First-principles data

[LAK on r2SCAN geometries] low-density a-InGaZnO4 model with ρ = 5.53 g·cm⁻³, Zn atom (bonded to 4 O; 3.65 Å from the defect) at interstitial H (charge -1; as a hydroxyl; nearest metals Zn at 2.4 Å, Zn at 2.6 Å, In at 2.8 Å, Zn at 3.2 Å and In at 3.3 Å) (remark: such values missed their lab check; a learned potential made the glass; metals trap two of the electrons, and in HSE06 such forms are almost never as stable as charge +1): QCC C_Q for Zn-67 = -15.2 MHz